Simulation summary

| compound | space group | case | functional | remark | binding energy of interstitial I to the vacancy (positive if they attract, without zero-point energy) [eV] | binding energy of interstitial I to the vacancy (positive if they attract, with zero-point energy) [eV] |
|---|---|---|---|---|---|---|
| PtAl2 | Fm-3m | I trapped at a vacancy of Pt, I next to 8 Al | r2SCAN | not checked against measurements; the lowest interstitial has a host atom off its site, which may take a high barrier to reach; in the undisturbed crystal it would dissolve less, bind to vacancies much more strongly and perhaps move faster | 2.74 | 2.74 |